rev-vdW-DF2 run on adsorbed MoO₂I₂ on Mo(321) with preadsorbed B at 16.2 atoms/nm², slab cell with a surface area of 1.11 nm² (remark: this method missed its lab check on clean surfaces; it may split as it lands; the search may have missed a lower arrangement of the layer; the clean surface was searched harder than the layer) finished: change in E_ads with respect to the pristine surface (positive = less strongly bound) = 3.34 eV